Computed values

* magnesium zinc iron oxide (Mg30ZnFeO32) (space group P4/mmm): r2SCAN+U VB1–VB2 splitting in the spin channel of the VBM 1.87 eV, ΔE to VB top of opposite spin 0.99 eV
* Sc-Co-Bi compound Sc12Co6Bi (space group Im-3): DFT (r2SCAN) average Bader volume of Sc 13.8 Å³, average Bader volume of Co 24.1 Å³, average Bader volume of Bi 42.7 Å³
* barium cadmium rhenium oxide (Ba4CdRe2O12) (space group R3m): r2SCAN shifted to the HSE06 gap direct absorption onset at α = 1 μm⁻¹ 3.36 eV, theoretical offset of the absorption onset above the band gap 0.03 eV, direct absorption onset at α = 10 μm⁻¹ 3.86 eV, absorption coefficient at 589 nm from direct transitions 0.00 per μm, limiting efficiency of a 0.5-micrometre-thick solar cell based on the direct absorption spectrum 2.0 %
* Sr-Zn-In compound Sr2ZnIn (space group P4/mmm): DFT (r2SCAN) plasma energy 4.74 eV, root-mean-square Fermi velocity 6.40 ×10⁵ m/s, ρ·λ 15.7 ×10⁻¹⁶ Ω m², smallest principal plasma frequency 3.80 eV, largest principal plasma frequency 5.14 eV, resistivity scaling figure of merit ρλ for the best axis 14.1 ×10⁻¹⁶ Ω m²
* rubidium gold telluride (RbAuTe) (space group P63/mmc): r2SCAN+rVV10 second-order elastic constant C11 87.1 GPa, second-order elastic constant C12 47.0 GPa, second-order elastic constant C13 13.6 GPa, second-order elastic constant C33 33.2 GPa, second-order elastic constant C44 14.3 GPa
* delta-GeS2 (space group I41/acd): r2SCAN+rVV10 E above hull 0.0 meV/atom, cohesive energy per atom 3.80 eV atom⁻¹, mass density 3.16 g/cc; vs expt.: GeS2 (orthorhombic, Fdd2): density 2.94 g/cm³ (287 K); GeS2 (phase not stated): cohesive energy 3.63 eV per atom (heats of formation)
* zirconium nickel arsenide (Zr6NiAs2) (space group P-62m): DFT (r2SCAN) ρλ along the worst axis 35.3 ×10⁻¹⁶ Ω m²
* yttrium vanadium nitride (YVN2) (space group P63/mmc): r2SCAN shifted to the HSE06 gap ordinary index n_o at 589 nm (E ⊥ c) 4.05, refractive index n in the crystallographic c direction at λ = 589 nm 4.46
* RbGeI3 (space group Pnma): r2SCAN+rVV10 E above hull 0.0 meV/atom, cohesive energy per atom 2.74 eV atom⁻¹, mass density 4.71 g/cc, ΔE_f with SOC -0.877 eV atom⁻¹
* C12H12CuN2O7S (space group P-1): r2SCAN+rVV10 net magnetic moment μ 0.00 μB/atom
* BaYCuS3 (space group P21/m): DFT (r2SCAN) electron effective mass along [010] 0.33 m₀, electron effective mass m_e* along the a direction 0.46 m₀, effective electron mass along c* 30 m₀
* potassium silver fluoride (K2AgF3) (space group Immm): DFT (r2SCAN) volume 17.2 A^3/atom
* La-Zn-Al compound LaZn2Al (space group Cmcm): DFT (r2SCAN) La 5d contribution to N(E_F) in states per eV per La atom 0.59, La 4f contribution to N(E_F) in states per eV per La atom 0.054, Zn 3d contribution to N(E_F) in states per eV per Zn atom 0.006, Al 3p contribution to N(E_F) in states per eV per Al atom 0.18
* Sc-Nb-Co-Ru compound ScNbCoRu (space group P4mm): DFT (r2SCAN) CIELAB lightness L* 78, CIE a* -2, CIELAB b* (+ yellow, − blue) -1, chroma C* 2
* C16H12N2O (space group P1): r2SCAN+rVV10 second-order elastic constant C24 -2.6 GPa, second-order elastic constant C25 -2.6 GPa, second-order elastic constant C26 -0.6 GPa, second-order elastic constant C34 0.5 GPa, second-order elastic constant C35 0.2 GPa, second-order elastic constant C36 0.6 GPa
* Ba-Cu-Ga compound BaCu5Ga7 (space group Imm2): DFT (r2SCAN) imaginary part of the dielectric constant due to interband transitions at 3 eV 13, imaginary part of the dielectric constant due to interband transitions at 5 eV 6.8
* Rh3PuO6 (space group Cmmm): DFT (r2SCAN) formation energy from the elements -1.60 eV atom⁻¹
* zirconium rhodium silicide (Zr2Rh5Si3) (space group Cmc21): DFT (r2SCAN) ρλ along the worst axis 83.0 ×10⁻¹⁶ Ω m²
* zirconium telluride (Zr5Te) (space group C2/m): DFT (r2SCAN) average Bader volume of Zr 21.4 Å³, average Bader volume of Te 30.5 Å³
* V-Rh-In compound VRh3In2 (space group P4/mmm): DFT (r2SCAN) compression modulus 185 GPa
* C11H15FN2O5 (space group C2): r2SCAN+rVV10 electron DOS mass m_de 7.9 m₀, effective density of states for electrons at T = 300 K 5.6e+20 cm⁻³, energy offset of the second conduction band from the first 0.02 eV, hole effective mass 4.6 m₀, valence-band density-of-states effective mass 5.3 m₀, N_V (300 K) 3e+20 cm⁻³
* C12H26O2 (space group P21/c): r2SCAN+rVV10 shifted to the HSE06 gap RI at 589 nm (vibration direction 38° from a) 1.59, principal index of refraction at λ = 589 nm with vibration direction 35° from c 1.60, refractive index n_b at 589 nm 1.61
* rubidium lithium vanadium fluoride (Rb2LiVF6) (space group Fm-3m): r2SCAN+U site-resolved magnetic moment (V) 1.55 μB
* KNO3 (space group R3m): DFT (r2SCAN) ratio of bulk to shear moduli (K/G) 2.07, longitudinal wave velocity 3.66 km/s, speed of sound (transverse waves) 1.99 km/s, mean sound velocity v_m 2.22 km/s, Θ_D 267 K, lower limit of lattice thermal conductivity 0.70 W/m·K
* cesium potassium thallium chloride (CsK2TlCl4) (space group P2/m): r2SCAN+rVV10 volume 33.4 A^3/atom
* La6Au3N2 (space group I4/mmm): DFT (r2SCAN) imaginary part of the dielectric constant due to interband transitions at 3 eV 6.0, imaginary part of the dielectric constant due to interband transitions at 5 eV 7.6
* Ca-Ag-Zn-Ga compound Ca4Ag2ZnGa (space group R-3m): DFT (r2SCAN) plasma energy 4.56 eV, root-mean-square Fermi velocity 6.67 ×10⁵ m/s, ρ·λ 17.2 ×10⁻¹⁶ Ω m², smallest principal plasma frequency 4.47 eV, largest principal plasma frequency 4.74 eV, resistivity scaling figure of merit ρλ for the best axis 16.8 ×10⁻¹⁶ Ω m²
* cesium platinum telluride (Cs4PtTe) (space group P4/mmm): DFT (r2SCAN) V_zz(Cs) -0.77 ×10²¹ V/m², cesium electric field gradient (EFG) asymmetry parameter 0.34, modulus of the cesium nuclear quadrupole coupling e²Qq/h 0.064 MHz, highest Cs NQR frequency 0.013 MHz, V_zz(Te) 0.33 ×10²¹ V/m², tellurium electric field gradient (EFG) asymmetry parameter 0.00
* Nb-Rh-Ir compound Nb12Rh3Ir (space group Pmmm): DFT (r2SCAN) formation energy from the elements -0.36 eV atom⁻¹
* Ca2Ni3AgSb4 (space group P-4m2): DFT (r2SCAN) average net Bader charge per Ca atom 1.44 e, average net Bader charge per Ni atom -0.37 e, average net Bader charge per Ag atom -0.30 e, average net Bader charge per Sb atom -0.37 e
* palladium copper germanide (PdCu4Ge) (space group C2/m): DFT (r2SCAN) reflectivity (450 nm) 54 %, reflectivity (550 nm) 59 %, reflectivity (633 nm) 66 %, reflectivity (650 nm) 68 %
* ErCu3O2(SeO3)2Cl francisite: r2SCAN shifted to the HSE06 gap refractive index n along [100] at λ = 589 nm 2.02, refractive index n_b at 589 nm 2.01, refractive index n in the crystallographic c direction at λ = 589 nm 1.95